TlKO₂ (R3m) by HSE → computed VBM–CBM gap 2.1 eV
SrGe2Br6 (C2/m) by r2SCAN+rVV10 → unit cell dimension a 17.20 angstrom, b 4.174 angstrom, c-axis lattice parameter 8.030 angstrom, calculated density 4.146 g/cm3, mean nearest-neighbour distance 2.822 angstrom, β (conventional cell) 98.24 deg
NaCl-type indium arsenide, lattice fixed to that of InP by GGA-PBEsol → mean nearest-neighbour distance 2.728 angstrom, average distance from the As site to its 6 nearest neighbors 2.728 angstrom
SrAg2S2 (P-3m1) by r²SCAN → E_form -1.1 eV atom⁻¹
AgScS₂ (P3m1) by SOGGA (remark: doubtful: it includes the strain energy of another functional's geometry) → E_form -1.2 eV atom⁻¹
Cu2SnSTeSe (P21) by GGA-PBEsol (remark: without LO-TO splitting) → highest-frequency Γ mode without LO–TO splitting 289 cm-1
AlPd₂TiSr (I4̄m2), lattice fixed to that of SrScPd₂Al by GGA-PBEsol → room-temperature resistivity 110 micro-ohm cm
LuY₂La₃Se₃S₃ (Cm) by r2SCAN+SOC → density of electronic states g(E) within roughly 0.4 eV on either side of the Fermi level 0.436 states/eV per atom, ΔE_mix vs. R3m LaYSeS and R3m LaLuSeS 1.469 meV/atom
Cu₄ScLuO₈ (I4̄) by vdW-DF2 (remark: doubtful: it includes the strain energy of another functional's geometry) → E_form -1.8 eV atom⁻¹
MoTi₂Ge₂ (C2/m) by r²SCAN → E_form -0.2 eV atom⁻¹
AlB₄N₄P (R3m) by GGA-PBEsol (remark: without LO-TO splitting) → highest-frequency Γ mode without LO–TO splitting 1120 cm-1
AgLuO (P4/nmm) by SOGGA → density of electronic states g(E) within roughly 0.2 eV on either side of the Fermi level 0.176 states/eV per atom
BaSrNb2O6 (Fm-3m), at 5 GPa by r²SCAN → lowest zone-center optical phonon frequency (negative if imaginary) 77.85 cm-1
YTa2Rh3 (P4/mmm) by HSE → bulk modulus B0 158 GPa
PtAl₂ (I4/mcm), lattice fixed to that of Al₂Cu by GGA-PBEsol → ρλ figure of merit for c-axis transport 10.73 10⁻¹⁶ Ω m²
Pd4InGaAl4 (C2/m), -1% uniaxial strain along [001] by CHGNet 0.3.0 (machine-learned potential) (remark: doubtful: it relaxed to a cell whose proportions differ from the given one's by over 8%) → lowest zone-center optical phonon frequency (negative if imaginary) 20.68 cm-1